Calculated properties

Within rVV10, NbCdI4 [C2/m] (lattice fixed to that of VCdI4) is found to have a calculated band gap of 0.00 eV. Within hybrid DFT (HSE06), BaSrGe2O6 [Fm-3m] is found to have a calculated band gap of 1.52 eV. Zr6Al2GaC3 [C2/m] (-3% biaxial strain in (001), no Poisson relaxation) was studied in optB88-vdW, where its calculated band gap equals 0.00 eV. Within hybrid DFT (HSE06), BaGaSi [P-6m2] (lattice fixed to that of BaCuSi) is found to have a calculated band gap of 0.00 eV. Hf2TaC2N [I4mm] was studied in DFT (r2SCAN), where its calculated band gap equals 0.00 eV. Ir3Ge [I4/mcm] was studied in HISS, where its calculated band gap equals 0.00 eV. Within hybrid DFT (HSE06), SiGe9 [Cm] is found to have a calculated band gap of 0.87 eV. NaYAs2O7 [C2] (+2% [100] uniaxial strain, lateral dimensions fixed) was studied in DSH, where its calculated band gap equals 8.03 eV.